DFT results

Calculations on the reaction Hf* + 4 F* + 2 HCl(g) → Hf vacancy + HfF2Cl2(g) + 2 HF(g) at a top Hf atom (originally bonded to 6 F) on amorphous-phase HfOF2 (1.39 nm² surface cell) with rev-vdW-DF2//r²SCAN+rVV10 (remark: r2SCAN+rVV10 missed its lab check on which materials etch; one site of one small amorphous model) yield a ΔE_rxn per atom removed (overall reaction) of 2.67 eV.
Calculations on the etch reaction ZnF2(s) + HNMe2(g) → ZnF(NMe2)(g) + HF(g) of ZnF2(s) [P42/mnm] with rev-vdW-DF2//r²SCAN+rVV10 (remark: only r2SCAN+rVV10 has a lab check's verdict) yield a ΔE_rxn per atom removed (overall reaction) of 2.69 eV.
Calculations on the reaction La* + 3 Cl* + 2 iPrOH(g) → La vacancy + LaCl(OiPr)2(g) + 2 HCl(g) at a top La atom (originally bonded to 8 Cl) on LaCl3 (10-10) (1.96 nm² surface cell) with r²SCAN+rVV10 (remark: this method missed its lab check on which materials etch) yield a ΔE_rxn per atom removed (overall reaction) of 5.95 eV.
Calculations on the etch reaction Cu(s) + 2 Htfac(g) → Cu(tfac)2(g) + H2(g) (tfac = trifluoroacetylacetonate) of bulk Cu [Fm-3m] with RPBE//r²SCAN+rVV10 (remark: only r2SCAN+rVV10 has a lab check's verdict) yield a ΔE_rxn per atom removed (overall reaction) of 1.14 eV.
Calculations on the etch reaction PbF2(s) + Hhfac(g) → PbF(hfac)(g) + HF(g) of PbF2(s) [Fm-3m] with rev-vdW-DF2//r²SCAN+rVV10 (remark: only r2SCAN+rVV10 has a lab check's verdict) yield a ΔE_rxn per atom removed (overall reaction) of 1.88 eV.
Calculations on the reaction Zr* + 4 F* + HI(g) → Zr vacancy + ZrF3I(g) + HF(g) at a top Zr atom (originally bonded to 6 F) on β-ZrF4(-111) (1.80 nm² cell) with r²SCAN+rVV10 (remark: this method missed its lab check on which materials etch) yield a ΔE_rxn per atom removed (overall reaction) of 3.05 eV.
Calculations on the reaction In* + 3 F* + 3 SiH4(g) → In vacancy + InH3(g) + 3 SiH3F(g) at a top In atom (originally bonded to 6 F) on InF3(01-12) (1.17 nm² cell) with ωB97M-V//r²SCAN+rVV10 (remark: r2SCAN+rVV10 missed its lab check on which materials etch) yield a ΔE_rxn per atom removed (overall reaction) of 2.55 eV.
Calculations on the reaction Ga* + 3 F* + Sn(acac)2(g) → Ga vacancy + GaF2(acac)(g) + SnF(acac)(g) at a top Ga atom (originally bonded to 3 F and 2 O) on fluorinated β-Ga2O3 (010) surface with an F coverage of 11.6 nm⁻² (1.37 nm² surface cell) with rev-vdW-DF2//r²SCAN+rVV10 (remark: r2SCAN+rVV10 missed its lab check on which materials etch; the surface is metastable, as it has a lower form) yield a ΔE_rxn per atom removed (overall reaction) of 2.81 eV.
With rev-vdW-DF2//r²SCAN+rVV10, we obtain for the etch reaction Pt(s) + 2 HCl(g) + 2 NH3(g) → PtCl2(NH3)2(g) + H2(g) of bulk platinum [Fm-3m] (remark: only r2SCAN+rVV10 has a lab check's verdict) a ΔE_rxn per atom removed (overall reaction) of -0.72 eV.
With RPBE//r²SCAN+rVV10, we obtain for the etch reaction 1/2 Y2O3(s) + 3 HCl(g) + 2 CO(g) → YCl3(CO)2(g) + 1.5 H2O(g) of Y2O3(s) [Ia-3] (remark: only r2SCAN+rVV10 has a lab check's verdict) a ΔE_rxn per atom removed (overall reaction) of -0.63 eV.
With ωB97M-V//r²SCAN+rVV10, we obtain for the etch reaction 1/2 In2O3(s) + 3 CH3SH(g) → In(SCH3)3(g) + 1.5 H2O(g) of In2O3(s) [Ia-3] (remark: only r2SCAN+rVV10 has a lab check's verdict) a ΔE_rxn per atom removed (overall reaction) of 0.77 eV.
With RPBE//r²SCAN+rVV10, we obtain for the reaction Mg* + 2 F* + 2 Hacac(g) → Mg vacancy + Mg(acac)2(g) + 2 HF(g) at a top Mg atom (originally bonded to 5 F) on MgF2(110) (1.58 nm² cell) (remark: r2SCAN+rVV10 missed its lab check on which materials etch) a ΔE_rxn per atom removed (overall reaction) of 3.16 eV.
Calculations on the etch reaction MgCl2(s) + Hhfac(g) → MgCl(hfac)(g) + HCl(g) of MgCl2(s) [R-3m] with RPBE//r²SCAN+rVV10 (remark: only r2SCAN+rVV10 has a lab check's verdict) yield a ΔE_rxn per atom removed (overall reaction) of 0.98 eV.
With r²SCAN+rVV10, we obtain for the reaction Cu* + 2 Cl* + CO(g) → Cu vacancy + CuCl2(CO)(g) at a top Cu atom (originally bonded to 4 Cl) on CuCl2(001) (1.67 nm² cell) (remark: not checked against measurements; a lower magnetic state may exist) a ΔE_rxn per atom removed (overall reaction) of 2.77 eV.
With RPBE//r²SCAN+rVV10, we obtain for the reaction Co* + 2 Cl* + 2 H(Me2amd)(g) → Co vacancy + Co(Me2amd)2(g) + 2 HCl(g) (Me2amd = N,N'-dimethylacetamidinate) at a top Co atom (originally bonded to 5 Cl) on CoCl2 (10-14) (1.49 nm² surface cell) (remark: r2SCAN+rVV10 missed its lab check on which materials etch; another spin state is close in energy; its electronic state is in doubt) a ΔE_rxn per atom removed (overall reaction) of 1.56 eV.
Calculations on the reaction Ni* + 2 CH3OH(g) → Ni vacancy holding 2 H + Ni(OCH3)2(g) at a top Ni atom (originally bonded to 5 O) on clean NiO(100) slab (1.38 nm² surface cell) with HSE06-D3(BJ)//r²SCAN+rVV10 (remark: r2SCAN+rVV10 missed its lab check on which materials etch) yield a ΔE_rxn per atom removed (overall reaction) of 2.29 eV.
Calculations on the etch reaction Co(s) + 2 Hacac(g) → Co(acac)2(g) + H2(g) of bulk cobalt [P63/mmc] with r²SCAN+rVV10 (remark: another spin state is close in energy) yield a ΔE_rxn per atom removed (overall reaction) of 0.33 eV.
Calculations on the reaction Hf* + 4 CH3COOH(g) → Hf vacancy holding 4 H + Hf(CH3COO)4(g) at a top Hf atom (originally bonded to 5 O) on bare amorphous HfO2 (1.19 nm² cell) with ωB97M-V//r²SCAN+rVV10 (remark: r2SCAN+rVV10 missed its lab check on which materials etch; one patch of a glass that a learned potential made) yield a ΔE_rxn per atom removed (overall reaction) of -3.58 eV.
With rev-vdW-DF2//r²SCAN+rVV10, we obtain for the reaction Al* + 3 CH3OH(g) → Al vacancy holding 3 H + Al(OCH3)3(g) at a top Al atom (originally bonded to 3 O) on bare amorphous Al2O3 (1.11 nm² cell) (remark: r2SCAN+rVV10 missed its lab check on which materials etch; one patch of a glass that a learned potential made) a ΔE_rxn per atom removed (overall reaction) of -1.12 eV.
Calculations on the reaction Zn* + 2 F* + 2 H2(g) → Zn vacancy + ZnH2(g) + 2 HF(g) at a top Zn atom (originally bonded to 4 F and 1 O) on fluorinated wurtzite ZnO(10-10), with 11.9 F per nm² (1.34 nm² cell) with HSE06-D3(BJ)//r²SCAN+rVV10 (remark: r2SCAN+rVV10 missed its lab check on which materials etch; the surface is metastable, as it has a lower form) yield a ΔE_rxn per atom removed (overall reaction) of 3.38 eV.
Calculations on the reaction La* + 3 F* + 2 SiI4(g) → La vacancy + LaFI2(g) + 2 SiFI3(g) at a top La atom (originally bonded to 9 F) on LaF3 (0001) (1.33 nm² surface cell) with rev-vdW-DF2//r²SCAN+rVV10 (remark: r2SCAN+rVV10 missed its lab check on which materials etch) yield a ΔE_rxn per atom removed (overall reaction) of 4.60 eV.
With r²SCAN+rVV10, we obtain for the reaction Al* + 3 F* + 2 Al(CH3)3(g) → 3 AlF(CH3)2(g) at the added Al atom (originally bonded to 5 F) on α-AlF3(01-12) with one extra AlF3 formula unit (1.92 nm² surface cell) (remark: this method missed its lab check on which materials etch) a ΔE_rxn per atom removed (overall reaction) of 2.97 eV.
Calculations on the etch reaction GaF3(s) + 2 HCOOH(g) → GaF(HCOO)2(g) + 2 HF(g) of GaF3(s) [R-3c] with rev-vdW-DF2//r²SCAN+rVV10 (remark: only r2SCAN+rVV10 has a lab check's verdict) yield a ΔE_rxn per atom removed (overall reaction) of 1.75 eV.
Calculations on the reaction Zr* + 4 F* + 2 HNMe2(g) → Zr vacancy + ZrF2(NMe2)2(g) + 2 HF(g) at a top Zr atom (originally bonded to 6 F) on β-ZrF4 (100) surface (1.54 nm² surface cell) with HSE06-D3(BJ)//r²SCAN+rVV10 (remark: r2SCAN+rVV10 missed its lab check on which materials etch) yield a ΔE_rxn per atom removed (overall reaction) of 5.28 eV.